First-principles data

* wurtzite AlN [P63mc], Y on Al's site next to Zn on Al's site, charge -1: DFT-r2SCAN Al Bader charge (one atom, 3.4 Å from the defect center) 2.41 e, Al Bader charge (one atom, 3.8 Å from the defect center) 2.42 e, mean Bader charge per atom for 2 Al atoms lying 4.1 Å from the defect center 2.41 e, N Bader charge (one atom, 4.4 Å from the defect center) -2.41 e, mean Bader charge per atom for 2 Al atoms lying 4.4 Å from the defect center 2.41 e